Computed values

Crystal, Space group, Case, Functional, Remark, Result
β-Nb2C, -, "indium at the niobium position, 1 out of 18", HSE06, doubtful: it includes the strain energy of another functional's geometry, substitution energy 3.48 eV
Ta7Fe6, R-3m, -, r2SCAN, -, computed band gap 0.00 eV